Calculated properties

AlBN2 (space group No. 26) / r²SCAN (remark: without LO-TO splitting) / highest optical phonon frequency at Γ 1014 cm-1
PbZn4S2Se3 (space group No. 160) / PBEsol (remark: without LO-TO splitting) / highest optical phonon frequency at Γ 328 cm-1
Sc2FeCuCo4C2 (space group No. 139), pressurized to 2 GPa / HSE06 (remark: without LO-TO splitting) / highest optical phonon frequency at Γ 749 cm-1
MgZn3S2Te2 (space group Amm2) / PET-OMAD-S (machine-learned potential) (remark: without LO-TO splitting) / highest optical phonon frequency at Γ 334 cm-1
TaNb4 (space group R-3m) / HSE06 (remark: without LO-TO splitting) / highest optical phonon frequency at Γ 192 cm-1
SnGeO4 (space group No. 47) / rigid-ion Morse (force field) (remark: without LO-TO splitting) / highest optical phonon frequency at Γ 940 cm-1
IF5 (space group No. 36) / PET-OMAD-S+D3(BJ) (machine-learned potential) (remark: doubtful: it relaxed to a cell whose proportions differ from the given one's by over 8%; without LO-TO splitting) / highest optical phonon frequency at Γ 657 cm-1
CuSiO3 (space group No. 148) / PBEsol (remark: without LO-TO splitting) / highest optical phonon frequency at Γ 743 cm-1
K4HClBr2 (space group No. 10), +1.5% (001) biaxial strain / PBEsol (remark: without LO-TO splitting) / highest optical phonon frequency at Γ 460 cm-1
LaAg2Al2 (space group I4/mmm) / PET-OMAD-S (machine-learned potential) (remark: doubtful: it relaxed to a cell whose proportions differ from the given one's by over 8%; without LO-TO splitting) / highest optical phonon frequency at Γ 343 cm-1
SnZnSe2 (space group No. 186), with the lattice vectors of SnZnS2 / rVV10 (remark: without LO-TO splitting) / highest optical phonon frequency at Γ 262 cm-1
InGaAs2 (space group No. 156) / r²SCAN (remark: without LO-TO splitting) / highest optical phonon frequency at Γ 246 cm-1